First-principles data

## ordered Ta0.5Nb0.5Te4 [P422, tetragonal], (100) surface plane, d_slab = 13.0 Å
RPBE results
work function: 4.7 eV

## L12 Fe3Ni [Pm-3m], (111) surface, 4.1 Å film
revPBE results
work function: 4.6 eV

## Pt3Au2Ag [Amm2, orthorhombic], (010) surface plane, d_slab = 6.9 Å
BLYP results
work function: 4.6 eV

## Pt [Fm-3m], (001) surface, 17.9 Å film
rVV10 results
work function: 5.9 eV
experiment: Pt (Fm-3m): work function 5.32 eV (Richardson plot, thermionic emission)

## NbRuAl2 [I-4m2, tetragonal], (100) surface plane, d_slab = 7.9 Å
DFT-PBE results
work function: 4.4 eV

## Cu2HfP2 [P-3m1, trigonal], (0001) surface plane, d_slab = 6.1 Å
DFT-r2SCAN results
remark: doubtful
work function: 4.1 eV

## In2SbI, Se substituting for I in a sheet, 11.1% Se
DFT-PBE results
remark: doubtful
work function: 4.8 eV

## HfTaN2 [P-6m2], (11-20) surface, 4.5 Å film
DFT (LDA) results
work function: 3.7 eV

## MoReS4 [Cc, monoclinic], 2D sheet, 1L
DFT (LDA) results
work function: 4.6 eV

## L12 LaPd3, (111) surface plane, d_slab = 9.6 Å
DFT-r2SCAN results
work function: 3.5 eV

## WMoSe4, Sb substituting for Se (next to 2 Mo and 1 W) in a sheet, 1 in 24
DFT-r2SCAN results
work function: 5.4 eV

## 1T-TiSe2 [P-3m1], sheet, 3 layers
DFT (LDA) results
remark: doubtful
work function: 5.5 eV

## CoPd2Ni [Pmmm, orthorhombic], (110) surface plane, d_slab = 4.3 Å
DFT-PBEsol results
work function: 5.2 eV

## ordered PtSe1.5Te0.5 [P3m1, trigonal], 2D sheet, 2 layers thick
DFT (LDA) results
remark: doubtful
work function: 5.1 eV

## Co3Se4 [C2/m], (001) surface, 16.1 Å film
DFT-PBE results
work function: 5.0 eV

## Ta2C, (10-10) surface slab, approx. thickness 8 Å, Nb instead of the outermost Ta
DFT-PBEsol results
work function: 3.3 eV

## PdNi, (100) surface slab, approximately 13 Å thick, {111} in cubic notation
DFT-PBEsol results
work function: 5.2 eV

## Sb2Se2Te, point defect Va_{Sb}^{0} in a sheet, 35-site supercell
MS2 results
remark: doubtful
work function: 5.6 eV

## TaWN2 [Pmc21], (010) surface, 11.7 Å film
DFT-PBE results
work function: 4.3 eV

## ordered CoGe0.5Si0.5 [P2_1, monoclinic], (001) surface plane, d_slab = 4.5 Å
DFT-PBEsol results
work function: 4.7 eV

## TiS2 [P-3m1, trigonal], 2D sheet, 4 layers thick
r2SCAN+rVV10 results
work function: 6.0 eV

## B20 RuSi, (001) surface plane, d_slab = 4.7 Å
DFT-PBE results
work function: 4.6 eV

## rhombohedral Ni3S2, (0001) surface plane, d_slab = 7.1 Å
DFT-PBE results
work function: 5.3 eV

## NbMo [Cmmm], (010) surface, 18.2 Å film
DFT-PBEsol results
work function: 4.6 eV

## full-Heusler VMn2Al, (110) surface plane, d_slab = 6.1 Å
DFT-r2SCAN results
remark: doubtful
work function: 4.9 eV

## PtNi3 [P4/mmm, tetragonal], (110) surface plane, d_slab = 5.6 Å
DFT-PBEsol results
work function: 5.3 eV

## NiAs-type IrSn, (10-10) surface plane, d_slab = 13.8 Å
DFT-PBE results
work function: 4.4 eV

## body-centered tetragonal In, (001) surface plane, d_slab = 14.0 Å
DFT-PBEsol results
work function: 4.0 eV
experiment: In (I4/mmm): work function 4.09 eV (polycrystal, photoelectric effect)

## Cu [Fm-3m, cubic], (110) surface plane, d_slab = 6.3 Å
DFT-PBE results
work function: 4.2 eV
experiment: work function 4.7 eV (fcc, (110) face)

## TaMoN2 [P-3m1, trigonal], (10-10) surface plane, d_slab = 4.9 Å
DFT (LDA) results
work function: 4.9 eV

## Ti2VC2N [I4mm, tetragonal], (110) surface plane, d_slab = 8.4 Å
revPBE results
work function: 3.4 eV

## Ti2CS [P63/mmc], (11-20) surface, 7.9 Å film
DFT-r2SCAN results
work function: 3.8 eV